According to optB86b-vdW, InAlBi₂ in Pmmn, No. 59 (remark: doubtful: it includes the strain energy of another functional's geometry) has an energy of formation of 0.1 eV/atom. At the MACE-MPA-0 (machine-learned potential) level, TaNbMn in Imma, No. 74 shows an energy of formation of 0.0 eV/atom.